{"compound": "tetragonal MgRuSn4", "space_group": "I4/mcm", "system": "point defect Mg_i^{0}, supercell size: 24 atoms", "method": "GGA-PBE", "max. displacement of host atoms [angstrom]": 0.239}
{"compound": "cubic AgPb", "space_group": "Pm-3m", "system": "point defect C_i^{0}, supercell size: 32 atoms", "method": "GGA-PBE", "max. displacement of host atoms [angstrom]": 0.383}
{"compound": "bilayer iridate Sr3Ir2O7", "space_group": "Ccce", "system": "point defect H_i^{0}, supercell size: 48 atoms", "method": "r²SCAN", "max. displacement of host atoms [angstrom]": 0.597}
{"compound": "trigonal B2NP", "space_group": "P3m1", "system": "point defect V_B^{0} (4-fold site), supercell size: 36 atoms", "method": "GGA-PBEsol", "max. displacement of host atoms [angstrom]": 0.182}
{"compound": "SiGe", "space_group": "Pm", "system": "neutral O interstitial, 32-atom cell", "method": "GGA-PBE", "max. displacement of host atoms [angstrom]": 0.537}
{"compound": "monoclinic AlGaN2", "space_group": "Cm", "system": "point defect H_i^{0}, -1% biaxial strain in the (11-20) plane, 32-atom supercell", "method": "GGA-PBEsol", "max. displacement of host atoms [angstrom]": 0.522}
{"compound": "rhombohedral Sn3Ge3N8", "space_group": "R-3m", "system": "point defect N_i^{0}, supercell size: 28 atoms", "method": "GGA-PBEsol", "max. displacement of host atoms [angstrom]": 0.521}
{"compound": "monoclinic GaAl3B2N6", "space_group": "Cm", "system": "point defect V_N^{0} (site 6 of 6), supercell size: 36 atoms", "method": "GGA-PBEsol", "max. displacement of host atoms [angstrom]": 0.268}